First-principles data

When monoclinic ZnHg$_{2}$STe$_{2}$ (Cm) is calculated with Stillinger-Weber (force field), the polycrystalline shear modulus in the Voigt-Reuss-Hill approximation is 18.31 GPa, the Young's modulus (Voigt–Reuss–Hill average) is 49.36 GPa, the Voigt-Reuss-Hill Poisson ratio ν$_{VRH}$ is 0.348, the longitudinal wave speed c$_{L}$ in a polycrystal is 3.285 km/s, the isotropic aggregate V$_{S}$ is 1.587 km/s and the θ$_{D}$ from the mean sound velocity is 173.5 K.

We ran HSE06 on orthorhombic Ge$_{2}$Si (Imma) and found that its volume is 21.9 Å^3/atom.

When monoclinic Ti$_{2}$LaKO$_{6}$ (C2/m) is calculated with mBEEF (remark: doubtful), the hole conductivity effective mass (directional harmonic mean) is 1.544 m_0.

We ran SevenNet-l3i5 (machine-learned potential) on 15R-carborundum (-0.8% [11$\bar{2}$0] uniaxial strain) (remark: without LO-TO splitting) and found that its maximum zone-center phonon frequency (no LO-TO splitting) is 900 cm-1. In experiments on unstrained SiC (15R, R3m), the highest zone-centre phonon is 965 cm⁻¹ (Raman).

We ran SOGGA on trigonal RuPbTeO$_{6}$ (P312) (+2% isotropic strain within the (0001) plane) and found that its net magnetic moment μ is 0.22 Bohr magnetons per atom.

We ran CHGNet 0.3.0 (machine-learned potential) on T′-La2CuO4 (I4/mmm) (-0.75% biaxial strain in the (100) plane) and found that its strain-induced change in total energy is 0.716 meV atom⁻¹ and its mean in-plane stress (negative in compression) is -1.065 GPa.

We ran r2SCAN on tetragonal In$_{2}$B$_{2}$P$_{3}$As (P$\bar{4}$m2) and found that its lowest zone-center optical phonon frequency (negative if imaginary) is 35.10 cm-1.

When orthorhombic VNa$_{3}$S$_{2}$Se$_{2}$ (Fmm2) is calculated with PET-OMAD-S (machine-learned potential), the volume is 22.7 Å^3/atom.

When Ga2O3 (Pbcn) (+1% biaxial strain in the (010) plane) is calculated with HSE06, the lowest zone-center optical phonon frequency (negative if imaginary) is 135.9 cm-1.

When monoclinic Pd$_{3}$TeS$_{3}$Se$_{2}$ (Cm) is calculated with vdW-DF-cx (remark: doubtful: the average over energy may be far from the value at the Fermi level itself, and can even change the other way), the density of states N(E) averaged over approximately E$_{F}$ ± 0.2 eV is 0.410 states/eV per atom.

When Nb2AuC (R3m) is calculated with HSE12s, the density of states N(E) averaged over approximately E$_{F}$ ± 0.2 eV is 0.561 states/eV per atom and the mean Fermi speed is 4.733 10⁵ m/s.

We ran evGW0@r2SCAN on rhombohedral Sn$_{3}$HfS$_{6}$Se$_{2}$ (R$\bar{3}$m) and found that its calculated E$_{gap}$ is 1.48 eV.